Simulation summary

the gas-phase protolysis Ti(CH3)(NH2)Cl2 + NH3 → Ti(CH3)(NH2)2Cl + HCl by r2SCAN-D4//ωB97X-D3(BJ) (remark: the same calculation in ωB97M-V missed its lab check on transition metals' reaction enthalpies) => ΔH_rxn at 298 K 87.3 kJ/mol